## Si vacancy on Ni/Si-terminated δ-Ni2Si(011), unreconstructed surface, lowest-energy termination
RPBE results
remark: the same calculation in r2SCAN missed its lab check on pure metals' adatoms; a lower path may exist; a lower form of the defect may exist; may depend on the cell's size; this ideal face wouldn't be stable in equilibrium
hopping barrier along [100]: 0.96 eV
migration barrier perpendicular to [100]: 0.87 eV

## diffusion of the interstitial H along the coincidence interface of NiAl(110) with Ta-terminated WC-type TaN(0001), matched at 13:20 surface cells, rotated by 16.1°, TaN strained by 1.5% and -0.6%
r²SCAN results
remark: this method missed its lab check; an idealized interface
migration barrier E$_{m}$, [001] direction: 0.64 eV
migration barrier E$_{m}$, [1$\bar{1}$0] direction: 0.64 eV
minimum migration barrier over directions, relative to the bulk value: 0.09 eV
migration barrier in the easiest direction minus the bulk's, plus the segregation energy: -0.80 eV

## diffusion of the pair of substitutional P and a vacancy on Co sites along the Σ5 (310)[001] symmetric tilt grain boundary in fluorite CoSi2
r²SCAN results
remark: not checked against measurements; the defect's lowest form includes an antisite, and might come apart; a path might leave an antisite behind; a lower path may exist
migration barrier E$_{m}$, [001] direction: 4.42 eV
migration barrier E$_{m}$, [1$\bar{3}$0] direction: 5.15 eV
minimum migration barrier over directions, relative to the bulk value: 2.14 eV
migration barrier in the easiest direction minus the bulk's, plus the segregation energy: -0.82 eV

## Ag (Fm-3m), Rh migration by the vacancy mechanism, on Ag's site, paired with a vacancy of Ag
optB86b-vdW on r2SCAN geometries results
remark: not checked against measurements
E$_{m}$ (3D): 1.27 eV
highest saddle-point energy for solute jumps, relative to the most stable solute–vacancy pair: 1.27 eV
impurity–vacancy binding energy (positive if attractive): 0.01 eV

## TaN (P-62m), Cu migration by the interstitial mechanism
r²SCAN results
remark: not checked against measurements
activation energy for migration in the [001] direction: 2.18 eV
E$_{m}$ (3D): 2.84 eV
relative energy of the true interstitial configuration, referenced to the most stable configuration with the atom on a host site: 0.54 eV
activation energy for migration as a true interstitial, with no stop on a host atom's site: 1.65 eV

## TiC (Fm$\bar{3}$m, cubic), vacancy-mediated migration of Ga, occupying the C lattice site, associated with a missing C atom
PBEsol on r2SCAN geometries results
remark: not checked against measurements; activation energies built on it missed their lab check
E$_{m}$ (3D): 2.67 eV
highest saddle-point energy for solute jumps, relative to the most stable solute–vacancy pair: 1.72 eV

## Nb4N3 (I4/mmm), Ir migration by the interstitial mechanism
PBEsol on r2SCAN geometries results
remark: not checked against measurements
E$_{m}$ in the (001) plane: 3.36 eV
upper limit on the migration energy for diffusion in all three dimensions: 4.25 eV
formation energy of the highest transition state for Ir migration, referenced to bulk Ir: 8.06 eV

## diffusion of the interstitial C along the coincidence interface of Al3Sc(111) with Ru(0001), matched at 3:13 surface cells, rotated by 16.1°, Ru strained by 2.7% and 2.7%
r²SCAN results
remark: this method missed its lab check; an idealized interface
migration barrier E$_{m}$, [10$\bar{1}$] direction: 1.55 eV
migration barrier E$_{m}$, [$\bar{1}$2$\bar{1}$] direction: 1.55 eV
minimum migration barrier over directions, relative to the bulk value: -0.42 eV
migration barrier in the easiest direction minus the bulk's, plus the segregation energy: -0.95 eV

## Hf (P63/mmc), Ta migration by the vacancy mechanism, on Hf's site, paired with a vacancy of Hf
optB86b-vdW on r2SCAN geometries results
remark: not checked against measurements
E$_{m}$ in the (001) plane: 0.98 eV
upper limit on the migration energy for diffusion in all three dimensions: 1.11 eV
highest saddle-point energy for solute jumps, relative to the most stable solute–vacancy pair: 0.98 eV
impurity–vacancy binding energy (positive if attractive): 0.07 eV

## WN (Pm$\bar{3}$m, cubic), interstitial Na diffusion
r²SCAN results
remark: not checked against measurements
E$_{m}$ (3D): 6.84 eV
formation energy of the highest transition state for Na migration, referenced to bulk Na: 7.58 eV

## ScAl (Pm$\bar{3}$m, cubic), vacancy-mediated migration of Sb, occupying the Sc lattice site, associated with a missing Sc atom
RPBE on r2SCAN geometries results
remark: not checked against measurements; the whole cell distorts, so it may depend on the cell's size; an upper bound; activation energies built on it missed their lab check
E$_{m}$ (3D): 1.27 eV
highest saddle-point energy for solute jumps, relative to the most stable solute–vacancy pair: 1.04 eV

## RuSi (Pm$\bar{3}$m, cubic), vacancy-mediated migration of Mn, occupying the Si lattice site, associated with a missing Si atom
r²SCAN results
remark: not checked against measurements; activation energies built on it missed their lab check
E$_{m}$ (3D): 3.14 eV
highest saddle-point energy for solute jumps, relative to the most stable solute–vacancy pair: 3.14 eV

## TaB2 (P6/mmm), K migration by the vacancy mechanism, on Ta's site, paired with a vacancy of Ta
PBEsol on r2SCAN geometries results
remark: not checked against measurements; activation energies built on it missed their lab check
E$_{m}$ in the (001) plane: 6.72 eV
upper limit on the migration energy for diffusion in all three dimensions: 8.91 eV
highest saddle-point energy for solute jumps, relative to the most stable solute–vacancy pair: 3.77 eV

## rutile GeO$_{2}$ (P4$_{2}$/mnm, tetragonal), interstitial Au diffusion, path: the lowest for long-range travel along one line, charge +1
r²SCAN results
remark: not checked against measurements
activation energy for migration: 0.32 eV
activation volume for migration (positive when the barrier increases with pressure): -2.0 Å3
dE_m/dε for in-plane biaxial strain, (001) plane (ε > 0 in tension): -13 meV/%
min. dE_m/dε over orientations (uniaxial stress ∥ [100], tensile ε > 0): -18 meV/%
highest change in migration barrier per unit tensile strain over all orientations, uniaxial stress along [100]: 11 meV/%

## InP, interstitial Pd diffusion, path: the lowest for long-range travel, charge 0
PBEsol results
activation energy for migration: 0.59 eV

## NbSi$_{2}$ (P6$_{2}$22, hexagonal), vacancy-mediated migration of Pt, occupying the Nb lattice site, associated with a missing Nb atom
optB86b-vdW on r2SCAN geometries results
remark: not checked against measurements; an upper bound; activation energies built on it missed their lab check
activation energy for migration in the [001] direction: 4.73 eV
upper limit on the migration energy for diffusion in all three dimensions: 5.13 eV
highest saddle-point energy for solute jumps, relative to the most stable solute–vacancy pair: 3.73 eV

## TiSi$_{2}$ (Fddd, orthorhombic), interstitial Be diffusion, axes labelled in order of increasing length, a to c
RPBE on r2SCAN geometries results
remark: not checked against measurements
activation energy for migration in the [110] direction: 1.33 eV
E$_{m}$ (3D): 1.54 eV
formation energy of the highest transition state for Be migration, referenced to bulk Be: 2.24 eV

## HfB2 (P6/mmm), Rh migration by the vacancy mechanism, on Hf's site, paired with a vacancy of Hf
PBEsol on r2SCAN geometries results
remark: not checked against measurements; activation energies built on it missed their lab check
E$_{m}$ in the (001) plane: 5.17 eV
upper limit on the migration energy for diffusion in all three dimensions: 8.70 eV
highest saddle-point energy for solute jumps, relative to the most stable solute–vacancy pair: 2.60 eV

## diffusion of the pair of substitutional Sb and a vacancy on Si sites along the (211) twin boundary in C11b WSi2
r²SCAN results
remark: not checked against measurements
migration barrier E$_{m}$, [1$\bar{2}$0] direction: 2.24 eV
migration barrier E$_{m}$, [21$\bar{5}$] direction: 2.24 eV
minimum migration barrier over directions, relative to the bulk value: 1.18 eV

## WC (P$\bar{6}$m2, hexagonal), interstitial Ge diffusion
RPBE on r2SCAN geometries results
remark: not checked against measurements
E$_{m}$ in the (001) plane: 1.46 eV
upper limit on the migration energy for diffusion in all three dimensions: 4.81 eV
formation energy of the highest transition state for Ge migration, referenced to bulk Ge: 10.30 eV
relative energy of the true interstitial configuration, referenced to the most stable configuration with the atom on a host site: 0.28 eV
activation energy for migration as a true interstitial, with no stop on a host atom's site: 4.41 eV

## IrO$_{2}$ (P4$_{2}$/mnm, tetragonal), vacancy-mediated migration of Ca, occupying the Ir lattice site, associated with a missing Ir atom
RPBE on r2SCAN geometries results
remark: not checked against measurements; a structure wasn't relaxed in its final electronic state; activation energies built on it missed their lab check
E$_{m}$ (3D): 4.20 eV
highest saddle-point energy for solute jumps, relative to the most stable solute–vacancy pair: 1.96 eV

## diffusion of the interstitial H along the Σ5 (310)[001] symmetric tilt grain boundary in diamond-cubic Si, charge -1
PBEsol results
remark: not checked against measurements; no finite-size charge correction; a filled level lies in the conduction band, so the defect's own charge may not be the cell's
migration barrier E$_{m}$, [1$\bar{3}$0] direction: 0.84 eV
minimum migration barrier over directions, relative to the bulk value: 0.06 eV

## VN (P$\bar{6}$m2, hexagonal), vacancy-mediated migration of Na, occupying the V lattice site, associated with a missing V atom
optB86b-vdW on r2SCAN geometries results
remark: not checked against measurements; a structure wasn't relaxed in its final electronic state; activation energies built on it missed their lab check
E$_{m}$ in the (001) plane: 2.63 eV
upper limit on the migration energy for diffusion in all three dimensions: 3.02 eV
highest saddle-point energy for solute jumps, relative to the most stable solute–vacancy pair: 0.53 eV

## rutile SnO$_{2}$, interstitial Ca diffusion, path: the lowest for long-range travel along one line, charge +2
HSE06 results
remark: not checked against measurements
activation energy for migration: 0.21 eV
activation volume for migration (positive when the barrier increases with pressure): 0.2 Å3
dE_m/dε for in-plane biaxial strain, (001) plane (ε > 0 in tension): -35 meV/%
strain derivative of the migration barrier for uniaxial stress along [100] (tensile strain positive): -7 meV/%

## diffusion of the interstitial C along the coincidence interface of Si-terminated CoSi2(111) with N-terminated WC-type TaN(0001), matched at 7:12 surface cells, rotated by 10.9°, TaN strained by -2.2% and -2.2%
PBEsol results
remark: the same calculation in r2SCAN missed its lab check; an idealized interface; a lower structure may exist; the clean interface may be only metastable
migration barrier E$_{m}$, [$\bar{1}$01] direction: 2.98 eV
migration barrier E$_{m}$, [1$\bar{2}$1] direction: 2.98 eV

## Ni$_{3}$Si (Pm$\bar{3}$m, cubic), interstitial Au diffusion
RPBE on r2SCAN geometries results
remark: not checked against measurements
E$_{m}$ (3D): 1.36 eV
formation energy of the highest transition state for Au migration, referenced to bulk Au: 5.54 eV

## diffusion of the pair of substitutional Ti and a vacancy on Al sites along the Σ5 (310)[001] symmetric tilt grain boundary in L12 Al3Sc
RPBE results
remark: not checked against measurements
migration barrier E$_{m}$, [001] direction: 1.68 eV
migration barrier E$_{m}$, [1$\bar{3}$0] direction: 3.05 eV

## diffusion of the interstitial H along the coincidence interface of RuAl(110) with Si-terminated 3C-SiC(111), 13:20 supercell match, relative rotation 16.1°, with the strain (0.8% and -1.3%) applied to SiC
r²SCAN results
remark: this method missed its lab check; an idealized interface
migration barrier E$_{m}$, [001] direction: 0.95 eV
migration barrier E$_{m}$, [1$\bar{1}$0] direction: 0.95 eV
minimum migration barrier over directions, relative to the bulk value: 0.76 eV
migration barrier in the easiest direction minus the bulk's, plus the segregation energy: 0.05 eV

## HfC (Fm$\bar{3}$m, cubic), vacancy-mediated migration of Sn, occupying the Hf lattice site, associated with a missing Hf atom
optB86b-vdW on r2SCAN geometries results
remark: not checked against measurements; a lower resting form isn't counted; a lower path may be missing; activation energies built on it missed their lab check
E$_{m}$ (3D): 5.39 eV
highest saddle-point energy for solute jumps, relative to the most stable solute–vacancy pair: 1.92 eV

## OsAl (Pm$\bar{3}$m, cubic), vacancy-mediated migration of Y, occupying the Os lattice site, associated with a missing Os atom
optB86b-vdW on r2SCAN geometries results
remark: not checked against measurements; an upper bound; activation energies built on it missed their lab check
E$_{m}$ (3D): 2.66 eV
highest saddle-point energy for solute jumps, relative to the most stable solute–vacancy pair: 0.98 eV

## RuTi (Pm$\bar{3}$m, cubic), vacancy-mediated migration of Cd, occupying the Ti lattice site, associated with a missing Ti atom
optB86b-vdW on r2SCAN geometries results
remark: not checked against measurements; an upper bound; activation energies built on it missed their lab check
E$_{m}$ (3D): 2.51 eV
highest saddle-point energy for solute jumps, relative to the most stable solute–vacancy pair: 2.23 eV

## Ti$_{2}$AlC (P6$_{3}$/mmc, hexagonal), interstitial Ir diffusion
RPBE on r2SCAN geometries results
remark: not checked against measurements
E$_{m}$ in the (001) plane: 0.61 eV
upper limit on the migration energy for diffusion in all three dimensions: 7.08 eV
formation energy of the highest transition state for Ir migration, referenced to bulk Ir: 0.36 eV